Simulation summary

1. CsRbPdSe2 (C2/m): GGA-PBEsol average high-frequency dielectric constant 6.580, mean long-wavelength refractive index 2.565
2. Ca3PClI2 (P4/mmm): GGA-PBEsol (remark: doubtful) average high-frequency dielectric constant 5.736, mean long-wavelength refractive index 2.395